DFT results

ordered Hf0.5Zr0.5O2 in Pc, H_i–W_Hf complex, net magnetization 1 μB (q = -2), 0 μB (q = -3), metastable geometry for q = -2 / DD-r²SCAN (remark: such values missed their lab check) / vertical emission energy for radiative capture of an electron by the defect in charge state -2 0.10 eV / vertical optical transition energy for electron ionization at q = -3 2.05 eV